Simulation summary

With RPBE//rev-vdW-DF2, we obtain for the reaction Si2H6* → 2 SiH3* on Mo(110) precovered with 8.0 O per nm² (1.12 nm² cell) (remark: the layer rearranges into a higher form than its reference, and a lower one may exist; an adsorbate has partly split; an adsorbed state may be short-lived; it may split as it lands) an activation energy from the adsorbed reactant of 0.52 eV. With r2SCAN+rVV10//rev-vdW-DF2, we obtain for the breakup of surface-bound SiHF₃ into surface-bound SiHF₂ and F fragments on (021)-oriented, Si-terminated C49 TiSi₂ (crystal axes chosen so that a < c < b) (remark: the same calculation in rev-vdW-DF2 missed its lab check) an activation energy from the adsorbed reactant of 0.55 eV and a TS energy vs. gas-phase reactant of 0.32 eV. With rev-vdW-DF2, we obtain for WO₂F* dissociation to WO₂* + F* at the (110) surface of tungsten (remark: this method missed its lab check) an activation energy from the adsorbed reactant of 1.24 eV. Calculations on the reaction Al(CH3CH(CH2)CH3)(CH3CH(CH3)O)* → Al(CH3CH(CH2)CH3)* + CH3CH(CH3)O* on Al-terminated γ-TiAl(110) with r2SCAN+rVV10//rev-vdW-DF2 (remark: the same calculation in rev-vdW-DF2 missed its lab check; the slab's lower magnetic state isn't used) yield an activation energy from the adsorbed reactant of 0.69 eV.